First-principles data

PET-MAD-S 1.6 (machine-learned potential) predicts that α-hafnium metal has a lowest optical phonon at the zone centre (negative if imaginary) of 81.45 cm⁻¹.
AM05 predicts that ordered MoGe0.5Si1.5 (P4/nmm) has a calculated band gap of 0.00 eV.
DFT (r2SCAN) predicts that PtNiCu2 (P4/mmm) (remark: doubtful) has a mean Fermi velocity of 2.722 10⁵ m/s.
PET-OMAD-S (machine-learned potential) predicts that ordered In0.5Al0.5N (P3m1) (at 2 GPa) has a mean lattice thermal conductivity at 300 K of 82.14 W/(m K), a lattice thermal conductivity across the c axis at 300 K of 92.26 W/(m K), a lattice thermal conductivity along the c axis at 300 K of 61.91 W/(m K) and a mean lattice thermal conductivity at 300 K with a single isotope of each element of 83.09 W/(m K).